First-principles data

Q: What does DFT-r2SCAN give for cubic K2SnCl6 (Fm-3m, #225) (biaxially strained by +2% in the (001) plane)?
A: The strain energy Es is 1.149 meV atom⁻¹ and the mean in-plane stress (negative in compression) is 0.404 GPa.

Q: What does DFT-PBEsol give for Cr3Fe5 (Cmmm) (+1% biaxial strain in the (001) plane) (remark: doubtful)?
A: The cell parameter a is 7.016 Å, the length of lattice vector b is 7.026 Å, the unit-cell edge length c is 3.428 Å, the D_calc is 8.554 g/cc, the mean distance to the closest neighbouring atom is 2.443 Å and the minimum first-shell distance around Cr is 2.428 Å.

Task: estimate the optB88-vdW result for NaPbTiBiO6 (F-43m, #216).
Answer: theoretical bandgap energy 0.94 eV

Q: What does SevenNet-l3i5 (machine-learned potential) give for Au4Mg3 (Immm, #71) (remark: without LO-TO splitting)?
A: The ω_max(Γ) is 253 cm-1.

Task: estimate the rev-vdW-DF2 result for SnSc2Te4 (R-3m, #166).
Answer: formation energy from the elements -0.36 eV per atom

Task: estimate the DFT-r2SCAN result for YScNb3C4 (Cm, #8) (biaxially strained by -1.2% in the (001) plane).
Answer: cell parameter a 10.54 Å, length of lattice vector b 3.170 Å, unit-cell edge length c 8.121 Å, D_calc 6.368 g/cc, mean distance to the closest neighbouring atom 2.189 Å and minimum first-shell distance around Sc 2.228 Å

Q: What does DFT-r2SCAN give for Au6Sn2Bi3Sb (Amm2, #38) (-0.8% uniaxial deformation along [001])?
A: The longest Bi bond length in the first coordination shell is 3.095 Å and the average transverse strain is 0.143 %.

Q: What does optB88-vdW give for Ti3Ta3Si4 (Amm2, #38) (remark: doubtful: it includes the strain energy of another functional's geometry)?
A: The formation energy from the elements is -0.65 eV per atom.

Task: estimate the PET-OMat-S (machine-learned potential) result for Fe2Mn3Pt2Ni (Amm2, #38) (remark: doubtful: it relaxed to a cell whose proportions differ from the given one's by over 8%).
Answer: mean atomic volume 13.1 Å3/atom

Task: estimate the DFT-PBEsol result for wurtzite MgO (P63mc).
Answer: electron effective mass 0.34 mₑ

Task: estimate the PET-OMat-S (machine-learned potential) result for HfMoW2Si4 (Pmmm, #47) (remark: without LO-TO splitting).
Answer: ω_max(Γ) 393 cm-1

Task: estimate the DFT (LDA) result for BiSbAs2 (R3m).
Answer: theoretical bandgap energy 0.00 eV

Q: What does r2SCAN+rVV10 give for CuO (Cmce, #64) (same cell size and shape as SnO)?
A: The magnetic moment per atom is 0.50 μ_B/atom.

Task: estimate the DFT-HSE06 result for Ta3MoN2 (P3m1, #156) (+3% biaxial (0001) strain at constant perpendicular cell length).
Answer: theoretical bandgap energy 0.00 eV

Q: What does DFT-r2SCAN give for Cu4Al2InBS8 (C2) (+1% biaxial strain in the (001) plane)?
A: The longest Cu bond length in the first coordination shell is 2.404 Å and the strain component in the direction normal to (001) is -0.790 %.

Q: What does PBEsol+D3(BJ) give for Cu3AsS4 (P-43m, #215) (+3% uniaxial deformation along [001])?
A: The DOS within ~0.2 eV of EF is 0.334 states/eV per atom.

Task: estimate the DFT (LDA) result for TaCoS5 (Cmcm, #63).
Answer: theoretical bandgap energy 0.00 eV

Task: estimate the HISS result for C4Cl3CoO4Pb (R3, #146).
Answer: theoretical direct gap Eg,dir 4.219 eV and hole conductivity effective mass (directional harmonic mean) 4.428 mₑ

Task: estimate the DFT-HSE06 result for Ba2IrO4 (I4/mmm, #139) (remark: doubtful: the cells may be in different spin or electronic states, so their differences needn't come from the stated change).
Answer: DOS within ~0.2 eV of EF 0.394 states/eV per atom, C11 157.2 GPa and C12 211.5 GPa

Q: What does DFT-HSE06 give for CaIrGaSn (Cmc2_1, #36) (under 1 GPa)?
A: The mean atomic volume is 20.4 Å3/atom.

Q: What does HISS+SOC give for Ti6TeS (Pm, #6) (remark: doubtful: it includes the strain energy of another functional's geometry)?
A: The ΔE relative to the Amm2 ordered structure (0% unlike pairs) is 6.718 meV atom⁻¹.

Task: estimate the DFT-PBEsol result for Cd2SeTe (P3m1, #156) (under +4.5% shear between [0001] and [11-20]).
Answer: strain energy Es 2.304 meV atom⁻¹ and shear stress 0.529 GPa

Task: estimate the DFT-PBEsol result for FeCo2Ni2 (R3m, #160).
Answer: minimum optical phonon frequency ω_min at the Γ point (imaginary modes negative) 75.33 cm-1

Task: estimate the DFT-PBEsol result for W4RuRhAl6 (P-3m1, #164).
Answer: mean atomic volume 14.2 Å3/atom